| Formula | Symmetry | Functional | Fermi-level density of states [per eV per atom] |
|---|---|---|---|
| Ta$_2$CoB$_2$ | P4/mbm, tetragonal | r2SCAN meta-GGA | 0.31 |
| Sc$_2$Pt$_9$Ga | P4/mmm, tetragonal | r2SCAN meta-GGA | 0.67 |
| YRhIrB$_2$ | I-4m2, tetragonal | r2SCAN meta-GGA | 0.25 |
| Zr$_2$Co | Immm, orthorhombic | r2SCAN meta-GGA | 0.98 |
| Y$_2$RuAg | P4/mmm, tetragonal | r2SCAN meta-GGA | 0.53 |
| NpPd$_2$Au$_3$ | Imm2, orthorhombic | r2SCAN meta-GGA | 0.20 |
| HoCr2Al20 | Fd-3m | r2SCAN meta-GGA | 0.42 |
| Y$_5$RuPt$_2$ | Pbam, orthorhombic | r2SCAN meta-GGA | 0.58 |
| Ca$_3$Mg$_2$Ag | Cmmm, orthorhombic | r2SCAN meta-GGA | 0.82 |
| TlCe4S8 | C2/m | r2SCAN+rVV10 | 0.84 |
| Ag5Te3 | I4/mcm | r2SCAN+rVV10 | 0.15 |
| Sr$_3$Au$_9$In$_2$ | Immm, orthorhombic | r2SCAN meta-GGA | 0.34 |